DFT results

1. Ta2NbN3 (space group Ima2): HSE12s calculated band-gap energy 0.00 eV